Computed values

Mg3Ta2O8 (110) (space group #15), top layer 2 O, then Mg, from the bulk band edges
functional: HSE06 hybrid DFT
ionisation energy: 8.29 eV

dolomite-type MgSn(BO3)2 (01-12), top layer a half-occupied layer of O, then a half-occupied layer of B2O2, a half-occupied layer of O and MgSn, from the bulk band edges
functional: r2SCAN meta-GGA
ionisation energy: 8.60 eV

HfNbO4 (110) (space group #109), top layer 2 O, then HfNb, from the bulk band edges
functional: r2SCAN meta-GGA
ionisation energy: 4.40 eV

Ga4Sb3As (001) (space group #121), top layer a half-occupied layer of Sb, then 2 Ga, from the bulk band edges
functional: r2SCAN+rVV10
ionisation energy: 4.82 eV

β-Mg2P2O7 (space group C2/m), (110) surface, ending in 2 O over Mg, from the bulk band edges
functional: r2SCAN meta-GGA
ionisation energy: 7.75 eV

Sn2H3CPO3Cl2 (001) (space group #2), top layer Sn, then Cl, from the bulk band edges
functional: HSE06 hybrid DFT
ionisation energy: 6.43 eV

wurtzite-derived Mg2SbN3 (100), top layer Mg, then N, from the bulk band edges
functional: HSE06 hybrid DFT
ionisation energy: 5.51 eV

Ti3Ni4Sb4 (101) (space group #121), top layer Sb, then Ni, from the bulk band edges
functional: HSE06 hybrid DFT
ionisation energy: 4.91 eV

Fe7O8 (01-1) (space group #2), top layer Fe3O4, then Fe4O4, from the bulk band edges
functional: r2SCAN+U
ionisation energy: 4.55 eV

SnP2S6 (space group R3), (0001) surface, ending in 3 S over P, from the bulk band edges
functional: r2SCAN+rVV10
ionisation energy: 6.49 eV

K2Mo2O7 (010) (space group #2), top layer 2 O, then K, from the bulk band edges
functional: HSE06 hybrid DFT
ionisation energy: 8.24 eV

SbSiSe3 (10-17) (space group #148), top layer Se, then Se (out of SiSe), Si (out of SiSe), SbSe and Se, from the bulk band edges
functional: HSE06 hybrid DFT
ionisation energy: 5.25 eV

Mg3HgSe4 (space group Pmn21), (100) surface, ending in Mg2Se2 over MgHgSe2, from the bulk band edges
functional: HSE06 hybrid DFT
ionisation energy: 6.52 eV

NaYO2 (24-1) (space group #15), top layer NaYO2, then NaYO2, from the bulk band edges
functional: HSE06 hybrid DFT
ionisation energy: 5.56 eV

ScVPt2Sn2 (001) (space group #31), top layer a half-occupied layer of Pt, then Pt, from the bulk band edges
functional: r2SCAN meta-GGA
ionisation energy: 4.40 eV

Ca2ZrTiGe2O10 (space group P-1), (110) surface, ending in O over O, O, O and Ca2ZrTiGe2O2, from the bulk band edges
functional: HSE06 hybrid DFT
ionisation energy: 8.14 eV

NaLa2IrO6 (010) (space group #14), top layer O, then O and La, from the bulk band edges
functional: r2SCAN meta-GGA
ionisation energy: 4.54 eV

BiZn2VO6 (010) (space group #2), top layer O, then ZnO, from the bulk band edges
functional: HSE06 hybrid DFT
ionisation energy: 7.90 eV

Mg3ZnTe4 (110) (space group #215), top layer Mg2Te2, then MgZnTe2, from the bulk band edges
functional: HSE06 hybrid DFT
ionisation energy: 6.11 eV

lenaite (AgFeS2), (101) surface, top layer a half-occupied layer of S, then Fe, from the bulk band edges
functional: r2SCAN meta-GGA
ionisation energy: 6.45 eV

SrB12H12 (space group P31c), (10-10) surface, ending in H over half a plane of H, BH and BH, from the bulk band edges
functional: r2SCAN meta-GGA
ionisation energy: 8.06 eV

RbCuCl3 (001) (space group #15), top layer Cl, then Cu, from the bulk band edges
functional: r2SCAN meta-GGA
ionisation energy: 7.54 eV

EuGeS3 (001) (space group #2), top layer 3 S, then Eu, from the bulk band edges
functional: r2SCAN+rVV10
ionisation energy: 3.85 eV

BaCaGa4O8 (space group Imm2), (010) surface, ending in Ga2O3 over Ga2O3, from the bulk band edges
functional: HSE06 hybrid DFT
ionisation energy: 7.76 eV